DFT results

Calculations on triclinic Cs3 F6 Zn1 in P-1, triclinic with vdW-DF3-opt1 yield a formation enthalpy of -2.5 eV per atom.

Calculations on monoclinic Li2 Mg1 S1 Se3 Sn1 in Cm, monoclinic with GGA-PBEsol yield a formation enthalpy of -0.9 eV per atom.

Calculations on B4Se4Cl3F in Amm2 with SevenNet-l3i5+D3(BJ) (machine-learned potential) yield a formation enthalpy of -0.6 eV per atom.

With r²SCAN, we obtain for Zr4Pd4LiAg3 in Imm2 a formation enthalpy of -0.4 eV per atom.

Calculations on hexagonal As1 La1 Pt1 in P63/mmc, hexagonal with r²SCAN yield a formation enthalpy of -1.5 eV per atom.

Calculations on tetragonal Ag1 Mg4 Sc1 in P4/mmm, tetragonal with SCAN yield a formation enthalpy of -0.1 eV per atom.

With r²SCAN, we obtain for Ge3Bi2S6 in R3m (remark: doubtful: it includes the strain energy of another functional's geometry) a formation enthalpy of -0.2 eV per atom.

Calculations on orthorhombic MnSiO3 (manganese metasilicate) in Pmma, orthorhombic with r²SCAN+rVV10 (remark: not the ground state) yield a formation enthalpy of -2.5 eV per atom. In experiments on MnSiO3 (rhodonite, P-1), the formation enthalpy is -1320.9 kJ/mol (298.15 K).

With HSE, we obtain for orthorhombic As1 Nb1 P1 Ta1 in Imm2, orthorhombic (remark: doubtful: it includes the strain energy of another functional's geometry) a formation enthalpy of -1.0 eV per atom.

With WC, we obtain for tetragonal Ba2 H1 Sb1 in P4/nmm, tetragonal a formation enthalpy of -1.1 eV per atom.

With GGA-PBEsol, we obtain for cubic O6 Ra2 Sb1 Y1 in Fm-3m, cubic a formation enthalpy of -2.7 eV per atom.

Calculations on tetragonal Pd5 Sn7 in I4mm, tetragonal with DFT-LDA (remark: doubtful: it includes the strain energy of another functional's geometry) yield a formation enthalpy of -0.4 eV per atom.